Calculated properties

Compound, Case, Theory, Remark, Nuclear quadrupole coupling constant C_Q of ¹⁷O [MHz]
amorphous In-Zn oxide (In:Zn = 1:3), "O atom (bonded to 1 In and 3 Zn; 3.55 Å from the defect) at an O vacancy (charge +2; the missing O was bonded to 1 In and 3 Zn; nearest metals Zn at 2.1 Å, Zn at 2.1 Å, In at 2.5 Å, Zn at 2.8 Å and In at 3.3 Å)", LAK on r2SCAN geometries, such values missed their lab check; a learned potential made the glass, -1.14